Q: What does r2SCAN+rVV10 give for AgICl [C2/m]?
A: The permittivity at 633 nm (ε1) is -5.1 and the permittivity at 633 nm (ε2) is 3.5.